First-principles data

Compound, Space group, Theory, Bulk modulus B [GPa]
RuNiSi, P3m1, PBEsol, 258